Formula	Symmetry	Case	Functional	Debye temperature derived from elastic moduli [K]	experimental value
GaAl5P4N2	Cm	-	PET-OMAD-S+D3(BJ) (machine-learned potential)	541.7	-
ordered Zr0.5Ti0.5PdSi	P-4m2	-	r2SCAN meta-GGA	402.1	-
Cs2MgClI3	Immm	-	r2SCAN meta-GGA	116.7	-
AlCoIrTi	F-43m	-	r2SCAN meta-GGA	455.7	-
L11 silver antimony telluride	-	-	SevenNet-l3i5 (machine-learned potential)	174.2	-
HfLi2K2S4	C2/m	keeping the K2Li2HfSe4 lattice	DFT (PBEsol)	250.2	-
TlSbF6	R-3m	started as C2/m	HSE06 hybrid DFT	131.7	-
V2Lu	P6/mmm	-	DFT (PBEsol)	263.1	-
TaW2Ti4Cu2	C2/m	-	DFT (PBEsol)	285.9	-
AuPd2Nb	R-3m	-	r2SCAN meta-GGA	242.4	-
WNbHf4N6	Amm2	-	r2SCAN meta-GGA	532.8	-
Al6Zn6LuY2	Fmmm	-	r2SCAN meta-GGA	408.4	-
hcp lanthanum	-	-	HSE12s	142.0	La (dhcp, P63/mmc): Debye temperature = 142 K
TlK2Br3	Immm	-	DFT (PBEsol)	139.7	-
ordered TiW0.5Mo0.5C2	C2/m	-	DFT (PBEsol)	772.2	-
CaLi2GeSe4	I-42m	-	DFT (PBEsol)	238.7	-